r²SCAN+rVV10 run on shorted metal-insulator-metal capacitor with WSi2(110) electrodes and a wurtzite AlN(0001) dielectric, 8 cation planes thick, tetragonal WSi2 strained to fit the film, abrupt single-domain model, polarized from bottom to top, with one N moved from the film's outermost layer into the electrode at the bottom interface, one per 75 Å², neutral cell, planes counted from the interface that the polarization points away from (remark: not checked against measurements; an electrode reconstructed) finished: mean cation Bader charge in cation plane 7 = 2.40 e, mean cation Bader charge in cation plane 8 = 2.27 e
r²SCAN+rVV10 run on RuAl/Hf0.5Zr0.5O2/RuAl capacitor (polar Pca2_1 (001) film, (110) electrodes, short-circuited), 8 cation planes thick, ordered alloy, CsCl-type RuAl strained to fit the film, abrupt single-domain model, polarization counted from cubic fluorite, with 1 O added for each outermost cation at its top interface, polarized away from the top interface, planes counted from the interface that the polarization points away from (remark: not checked against measurements; an electrode reconstructed) finished: mean cation Bader charge in cation plane 7 = 2.66 e, mean cation Bader charge in cation plane 8 = 2.34 e
r²SCAN+rVV10 run on short-circuited W(110)/Pca2_1-Hf0.5Zr0.5O2(001)/W(110) heterostructure, 8 cation planes thick, ordered alloy, bcc W strained to fit the film, single domain, polarization counted from cubic fluorite, with Ge in place of all the outermost cations at its top interface, polarized toward the top interface, planes counted from the interface that the polarization points away from (remark: not checked against measurements; an interface reacted) finished: mean cation Bader charge in cation plane 7 = 2.67 e, mean cation Bader charge in cation plane 8 = 1.48 e
r²SCAN+rVV10 run on a shorted capacitor of polar (Pca21) Hf0.5Zr0.5O2 (001) between Ti-ended TiN(111) electrodes, 8 cation planes thick, ordered alloy, rock-salt TiN strained to fit the film, abrupt single-domain model, polarization counted from cubic fluorite, with Nb in place of the metal of the electrode's first plane at its top interface, polarized toward the top interface, planes counted from the interface that the polarization points away from (remark: not checked against measurements) finished: mean cation Bader charge in cation plane 7 = 2.66 e, mean cation Bader charge in cation plane 8 = 2.16 e
r²SCAN+rVV10 run on Pt(111)/w-Al0.67Sc0.33N(0001)/Pt(111) capacitor in short circuit, 8 cation planes thick, ordered alloy with zigzag chains of the rarer cation, fcc Pt strained to fit the film, abrupt single-domain model, polarized from bottom to top, with one added H atom in the bottom electrode, one per 55 Å², neutral cell, planes counted from the interface that the polarization points away from (remark: not checked against measurements) finished: mean cation Bader charge in cation plane 7 = 2.23 e, mean cation Bader charge in cation plane 8 = 2.19 e
r²SCAN+rVV10 run on (0001)-oriented wurtzite Al0.67Sc0.33N between short-circuited titanium-terminated TiN(111) electrodes, 8 cation planes thick, ordered alloy with zigzag chains of the rarer cation, rock-salt TiN strained to fit the film, abrupt single-domain model, with 1 N removed and 1 O added for each outermost cation at its top interface, polarized toward the top interface, planes counted from the interface that the polarization points away from (remark: not checked against measurements; the electrode is strained by up to 5.6%) finished: mean cation Bader charge in cation plane 7 = 2.25 e, mean cation Bader charge in cation plane 8 = 1.08 e